compound  symmetry  theory  result
Rb₂Ag₂BaCl₆  No. 12  r²SCAN+rVV10  Vzz(Rb) 0.63 ×10²¹ V/m²; rubidium electric field gradient (EFG) asymmetry parameter 0.55; absolute value of the nuclear quadrupole coupling constant of rubidium 2.02 MHz; highest nuclear quadrupole resonance frequency of rubidium 1.06 MHz; Vzz(Ag) 12.5 ×10²¹ V/m²; silver electric field gradient (EFG) asymmetry parameter 0.68
C14H8O2  P21/c  r²SCAN+rVV10  Vzz(O) 16.1 ×10²¹ V/m²; oxygen electric field gradient (EFG) asymmetry parameter 0.45; absolute value of the nuclear quadrupole coupling constant of oxygen 9.99 MHz; highest nuclear quadrupole resonance frequency of oxygen 2.89 MHz
K₂UOS₃  No. 71  r²SCAN+rVV10  Vzz(K) 0.51 ×10²¹ V/m²; potassium electric field gradient (EFG) asymmetry parameter 0.49; absolute value of the nuclear quadrupole coupling constant of potassium 0.749 MHz; highest nuclear quadrupole resonance frequency of potassium 0.389 MHz; Vzz(U) -27.7 ×10²¹ V/m²; uranium electric field gradient (EFG) asymmetry parameter 0.78
CsBi₃S₅  No. 62  r²SCAN+rVV10  Vzz(Cs) -10.9 ×10²¹ V/m²; cesium electric field gradient (EFG) asymmetry parameter 0.61; absolute value of the nuclear quadrupole coupling constant of cesium 0.902 MHz; highest nuclear quadrupole resonance frequency of cesium 0.186 MHz